HfO2 [Pca21], N on O's site next to N on O's site, charge +3, spin 1/2, on the O site with 3 Hf at a mean 2.10 Å and the O site with 4 Hf at a mean 2.18 Å, about C1 symmetry, nucleus: O with 3 Hf at 1.96 to 2.12 Å, 3.06 Å from the atom with the most spin | HSE06 (remark: the electron may be partly the host's own) | isotropic ¹⁷O HFCC -2.00 MHz | ¹⁷O dipolar hyperfine coupling T (A∥ = a_iso + 2T) -3.81 MHz | N↑ − N↓ in the atom's Voronoi cell 0.024 electrons | p contribution to the site's PAW-sphere spin magnetisation 0.018 electrons